{"formula": "InGaZnO₄ glass", "case": "one H2O molecule", "xc": "rev-vdW-DF2 on r2SCAN+rVV10 geometries", "remark": "not checked against measurements; a learned potential made the glass; for the intact gas, which may also react with the glass; may be too low, as a cell with no path isn't counted; in some cells the gas reacts beyond the saddle", "barrier to permeation (highest point of the easiest path through the glass, relative to the free gas, median from one cell) [eV]": 2.76, "barrier to diffusion (highest point of the easiest path through the glass, relative to the lowest site, median from one cell) [eV]": 2.95}
{"formula": "a-SiCN:H with 21 at.% H (modeled as Si₄₆N₃₂C₂₆H₂₈)", "case": "one HCl molecule", "xc": "r2SCAN on r2SCAN+rVV10 geometries", "remark": "not checked against measurements; the glass is a bond-switching model; for the intact gas, which may also react with the glass; may be too low, as a cell with no path isn't counted", "barrier to permeation (highest point of the easiest path through the glass, relative to the free gas, median from one cell) [eV]": 1.13}
{"formula": "Al₂SiO₅ glass", "case": "one Ar atom, at one cell's bottleneck, in a ring of 4 Al, 2 Si and 6 O atoms, centred 1.58 Å from the nearest atom of the undisturbed glass, closest contact Ar to O 2.51 Å", "xc": "rev-vdW-DF2 on r2SCAN+rVV10 geometries", "remark": "not checked against measurements; a learned potential made the glass; bonds of the glass change", "barrier to permeation (highest point of the easiest path through the glass, relative to the free gas) [eV]": 3.66, "barrier to diffusion (highest point of the easiest path through the glass, relative to the lowest site) [eV]": 3.42}
{"formula": "ZrO₂ glass", "case": "one Ne atom, at one cell's bottleneck, in a ring of 4 Zr and 4 O atoms, centred 1.53 Å from the nearest atom of the undisturbed glass, closest contact Ne to O 2.11 Å", "xc": "r2SCAN on r2SCAN+rVV10 geometries", "remark": "not checked against measurements; a learned potential made the glass", "barrier to permeation (highest point of the easiest path through the glass, relative to the free gas) [eV]": 3.13, "barrier to diffusion (highest point of the easiest path through the glass, relative to the lowest site) [eV]": 2.39}
{"formula": "porous OSG (SiCOH) network of composition Si₂₇C₁₈O₄₅H₅₄ with three Si atoms for every two methyl groups", "case": "one Kr atom, at one cell's bottleneck, centred 2.49 Å from the nearest atom of the undisturbed glass, closest contact Kr to H 2.95 Å", "xc": "r2SCAN+rVV10", "remark": "not checked against measurements; the glass is a bond-switching model", "barrier to permeation (highest point of the easiest path through the glass, relative to the free gas) [eV]": -0.12, "barrier to diffusion (highest point of the easiest path through the glass, relative to the lowest site) [eV]": 0.10, "zero-point correction to the barrier to permeation [eV]": 0.01}
{"formula": "phosphorus-doped oxide (PSG) with 1 P per 8 Si (Si₃₂P₄O₇₄ cell)", "case": "one Ne atom, at one cell's bottleneck, in a ring of 9 Si, 1 P and 10 O atoms, centred 2.21 Å from the nearest atom of the undisturbed glass, closest contact Ne to O 2.49 Å", "xc": "r2SCAN+rVV10", "remark": "not checked against measurements; the glass is a bond-switching model", "barrier to permeation (highest point of the easiest path through the glass, relative to the free gas) [eV]": 0.25, "barrier to diffusion (highest point of the easiest path through the glass, relative to the lowest site) [eV]": 0.40, "zero-point correction to the barrier to permeation [eV]": 0.03}
{"formula": "Si₄₄N₆₂H₂₆ supercell representing amorphous SiN:H with 20 at% H", "case": "one H2O molecule, at one cell's bottleneck, in a ring of 9 Si and 9 N atoms, centred 1.7 Å from the nearest atom of the undisturbed glass, closest contact H to H 1.36 Å", "xc": "r2SCAN+rVV10", "remark": "not checked against measurements; the glass is a bond-switching model; for the intact gas, which may also react with the glass", "barrier to permeation (highest point of the easiest path through the glass, relative to the free gas) [eV]": 0.25, "barrier to diffusion (highest point of the easiest path through the glass, relative to the lowest site) [eV]": 0.97, "zero-point correction to the barrier to permeation [eV]": 0.11}
{"formula": "borosilicate glass with four B to 15 Si (modelled as Si30B8O72)", "case": "one H2 molecule, at one cell's bottleneck, in a ring of 8 Si and 8 O atoms, centred 2.09 Å from the nearest atom of the undisturbed glass, closest contact H to O 2.41 Å", "xc": "r2SCAN on r2SCAN+rVV10 geometries", "remark": "not checked against measurements; the glass is a bond-switching model", "barrier to permeation (highest point of the easiest path through the glass, relative to the free gas) [eV]": 0.36, "barrier to diffusion (highest point of the easiest path through the glass, relative to the lowest site) [eV]": 0.39}
{"formula": "amorphous SiOCN with 11 at.% H (Si₄₀O₄₀N₁₈C₁₀H₁₄ model)", "case": "one HF molecule, at one cell's bottleneck, in a ring of 7 Si, 2 N and 5 O atoms, centred 1.57 Å from the nearest atom of the undisturbed glass, closest contact H to O 1.43 Å", "xc": "rev-vdW-DF2 on r2SCAN+rVV10 geometries", "remark": "not checked against measurements; the glass is a bond-switching model; for the intact gas, which may also react with the glass", "barrier to permeation (highest point of the easiest path through the glass, relative to the free gas) [eV]": 0.97, "barrier to diffusion (highest point of the easiest path through the glass, relative to the lowest site) [eV]": 1.55}
{"formula": "amorphous SiBCN with 8% H (modelled as Si28B24N54C8H10)", "case": "one He atom, at one cell's bottleneck, in a ring of 3 Si, 4 B, 1 C and 6 N atoms, centred 1.46 Å from the nearest atom of the undisturbed glass, closest contact He to H 1.74 Å", "xc": "rev-vdW-DF2 on r2SCAN+rVV10 geometries", "remark": "not checked against measurements; the glass is a bond-switching model", "barrier to permeation (highest point of the easiest path through the glass, relative to the free gas) [eV]": 0.51, "barrier to diffusion (highest point of the easiest path through the glass, relative to the lowest site) [eV]": 0.57}
{"formula": "amorphous SiO₂ with one OH group per six Si atoms (Si₃₆O₇₅H₆ model)", "case": "one CO2 molecule, at one cell's bottleneck, centred 2.14 Å from the nearest atom of the undisturbed glass, closest contact O to H 1.83 Å", "xc": "PBE0-D3(BJ) on r2SCAN+rVV10 geometries", "remark": "not checked against measurements; the glass is a bond-switching model; a lower path may be missing", "barrier to permeation (highest point of the easiest path through the glass, relative to the free gas) [eV]": 0.31, "barrier to diffusion (highest point of the easiest path through the glass, relative to the lowest site) [eV]": 0.85}
{"formula": "methylated silica glass (SiCOH) with three Si atoms per methyl group (simulation cell Si₃₀C₁₀O₅₅H₃₀)", "case": "one Cl2 molecule, at one cell's bottleneck, centred 1.52 Å from the nearest atom of the undisturbed glass, closest contact Cl to H 2.46 Å", "xc": "r2SCAN on r2SCAN+rVV10 geometries", "remark": "not checked against measurements; the glass is a bond-switching model; a lower path may be missing", "barrier to permeation (highest point of the easiest path through the glass, relative to the free gas) [eV]": 0.83, "barrier to diffusion (highest point of the easiest path through the glass, relative to the lowest site) [eV]": 0.96}
{"formula": "amorphous SiO₂ (low density)", "case": "one Ne atom, at one cell's bottleneck, centred 2.93 Å from the nearest atom of the undisturbed glass, closest contact Ne to O 2.95 Å", "xc": "r2SCAN+rVV10", "remark": "not checked against measurements; the glass is a bond-switching model; a lower path may be missing; the top is approximate, as no saddle converged", "barrier to permeation (highest point of the easiest path through the glass, relative to the free gas) [eV]": -0.07, "barrier to diffusion (highest point of the easiest path through the glass, relative to the lowest site) [eV]": 0.04, "zero-point correction to the barrier to permeation [eV]": 0.01}
{"formula": "amorphous Si4O5N2", "case": "one Ar atom", "xc": "rev-vdW-DF2 on r2SCAN+rVV10 geometries", "remark": "not checked against measurements; a learned potential made the glass", "barrier to permeation (highest point of the easiest path through the glass, relative to the free gas, median over 5 cells) [eV]": 2.15, "barrier to diffusion (highest point of the easiest path through the glass, relative to the lowest site, median over 5 cells) [eV]": 2.38}
{"formula": "amorphous Si2N2O", "case": "one triplet O2 molecule, at one cell's bottleneck, centred 1.92 Å from the nearest atom of the undisturbed glass, closest contact O to Si 1.99 Å", "xc": "rev-vdW-DF2 on r2SCAN+rVV10 geometries", "remark": "not checked against measurements; a learned potential made the glass; the search can miss sites where the gas takes an electron or reacts; for the intact gas, which may also react with the glass; the gas reacts beyond the saddle; the gas is partly an ion, which semilocal DFT favours; some of the gas's spin passes to the glass", "barrier to permeation (highest point of the easiest path through the glass, relative to the free gas) [eV]": 2.39, "barrier to diffusion (highest point of the easiest path through the glass, relative to the lowest site) [eV]": 2.71}
{"formula": "amorphous SiC:H dielectric whose H atomic fraction is 42% (represented by Si₄₀C₄₄H₆₀)", "case": "one triplet O2 molecule, at one cell's bottleneck, centred 1.3 Å from the nearest atom of the undisturbed glass, closest contact O to H 2.06 Å", "xc": "r2SCAN on r2SCAN+rVV10 geometries", "remark": "not checked against measurements; the glass is a bond-switching model; the search can miss sites where the gas takes an electron or reacts", "barrier to permeation (highest point of the easiest path through the glass, relative to the free gas) [eV]": 0.97, "barrier to diffusion (highest point of the easiest path through the glass, relative to the lowest site) [eV]": 1.00}
{"formula": "Ga₂O₃ glass", "case": "one H2O molecule, at one cell's bottleneck, centred 1.86 Å from the nearest atom of the undisturbed glass, closest contact H to O 1.37 Å", "xc": "PBE0-D3(BJ) on r2SCAN+rVV10 geometries", "remark": "not checked against measurements; a learned potential made the glass; for the intact gas, which may also react with the glass; the gas reacts beyond the saddle; one of the path's saddles is unconfirmed, so the barrier may be too low", "barrier to permeation (highest point of the easiest path through the glass, relative to the free gas) [eV]": 2.23}
{"formula": "HfAl₂O₅ glass", "case": "one He atom", "xc": "PBE0-D3(BJ) on r2SCAN+rVV10 geometries", "remark": "not checked against measurements; a learned potential made the glass", "barrier to permeation (highest point of the easiest path through the glass, relative to the free gas, median over 5 cells) [eV]": 1.57, "barrier to diffusion (highest point of the easiest path through the glass, relative to the lowest site, median over 5 cells) [eV]": 1.29}
{"formula": "carbon-doped oxide (SiCOH) with one CH3 per Si (amorphous Si₂₂C₂₂O₃₃H₆₆ model)", "case": "one Ar atom, at one cell's bottleneck, centred 1.81 Å from the nearest atom of the undisturbed glass, closest contact Ar to H 2.67 Å", "xc": "r2SCAN on r2SCAN+rVV10 geometries", "remark": "not checked against measurements; the glass is a bond-switching model; the top is approximate, as no saddle converged", "barrier to permeation (highest point of the easiest path through the glass, relative to the free gas) [eV]": 0.41, "barrier to diffusion (highest point of the easiest path through the glass, relative to the lowest site) [eV]": 0.47}
{"formula": "amorphous silicon oxycarbide with 9% C and no H (modelled as Si42C10O64)", "case": "one triplet O2 molecule, at one cell's bottleneck, in a ring of 10 Si, 1 C and 9 O atoms, centred 2.35 Å from the nearest atom of the undisturbed glass, closest contact O to O 2.49 Å", "xc": "PBE0-D3(BJ) on r2SCAN+rVV10 geometries", "remark": "not checked against measurements; the glass is a bond-switching model; the search can miss sites where the gas takes an electron or reacts", "barrier to permeation (highest point of the easiest path through the glass, relative to the free gas) [eV]": 0.43, "barrier to diffusion (highest point of the easiest path through the glass, relative to the lowest site) [eV]": 0.67}
{"formula": "fluorinated silicate glass (SiOF) containing 7 at.% F (Si₃₆F₈O₆₈ cell)", "case": "one H2O molecule, at one cell's bottleneck, in a ring of 10 Si and 10 O atoms, centred 2.37 Å from the nearest atom of the undisturbed glass, closest contact H to F 1.80 Å", "xc": "rev-vdW-DF2 on r2SCAN+rVV10 geometries", "remark": "not checked against measurements; the glass is a bond-switching model", "barrier to permeation (highest point of the easiest path through the glass, relative to the free gas) [eV]": -0.07, "barrier to diffusion (highest point of the easiest path through the glass, relative to the lowest site) [eV]": 0.32}
{"formula": "borophosphosilicate glass with three B and two P to 14 Si (modelled as Si28B6P4O75)", "case": "one Xe atom", "xc": "r2SCAN on r2SCAN+rVV10 geometries", "remark": "not checked against measurements; the glass is a bond-switching model; in some cells a lower path may be missing, or counted from a lower form of the glass", "barrier to permeation (highest point of the easiest path through the glass, relative to the free gas, median over 5 cells) [eV]": 2.84, "barrier to diffusion (highest point of the easiest path through the glass, relative to the lowest site, median over 5 cells) [eV]": 2.47}
{"formula": "hydrogenated amorphous carbon with 36 atomic percent hydrogen (simulated as C₉₆H₅₄)", "case": "one Ne atom, at one cell's bottleneck, in a ring of 26 C atoms, centred 1.43 Å from the nearest atom of the undisturbed glass, closest contact Ne to H 1.92 Å", "xc": "r2SCAN on r2SCAN+rVV10 geometries", "remark": "not checked against measurements; the glass is a bond-switching model", "barrier to permeation (highest point of the easiest path through the glass, relative to the free gas) [eV]": 1.07, "barrier to diffusion (highest point of the easiest path through the glass, relative to the lowest site) [eV]": 1.12}
{"formula": "a-SiCN:H with 39 at.% H (modeled as Si₃₆N₂₂C₂₈H₅₄)", "case": "one NO molecule, at one cell's bottleneck, centred 1.97 Å from the nearest atom of the undisturbed glass, closest contact N to H 2.09 Å", "xc": "r2SCAN+rVV10", "remark": "not checked against measurements; the glass is a bond-switching model; the search can miss sites where the gas takes an electron or reacts", "barrier to permeation (highest point of the easiest path through the glass, relative to the free gas) [eV]": 0.14, "barrier to diffusion (highest point of the easiest path through the glass, relative to the lowest site) [eV]": 0.42, "zero-point correction to the barrier to permeation [eV]": 0.04}
{"formula": "amorphous Si3N4", "case": "one Ar atom, at one cell's bottleneck, in a ring of 6 Si and 6 N atoms, centred 1.08 Å from the nearest atom of the undisturbed glass, closest contact Ar to Si 2.13 Å", "xc": "PBE0-D3(BJ) on r2SCAN+rVV10 geometries", "remark": "not checked against measurements; a learned potential made the glass; bonds of the glass change", "barrier to permeation (highest point of the easiest path through the glass, relative to the free gas) [eV]": 6.91, "barrier to diffusion (highest point of the easiest path through the glass, relative to the lowest site) [eV]": 5.99}
{"formula": "amorphous HfO2", "case": "one N2 molecule, at one cell's bottleneck, centred 1.68 Å from the nearest atom of the undisturbed glass, closest contact N to O 1.74 Å", "xc": "rev-vdW-DF2 on r2SCAN+rVV10 geometries", "remark": "not checked against measurements; a learned potential made the glass; for the intact gas, which may also react with the glass; the gas reacts beyond the saddle; the gas is partly an ion, which semilocal DFT favours; a lower path may be missing", "barrier to permeation (highest point of the easiest path through the glass, relative to the free gas) [eV]": 4.84, "barrier to diffusion (highest point of the easiest path through the glass, relative to the lowest site) [eV]": 4.19}